{"formula": "CoMgSi", "sg": "P4/nmm", "xc": "derived from the RPA on formation and cohesion (on PBEsol's orbitals)", "ΔEf per Mg atom (RPA) [eV]": -0.98}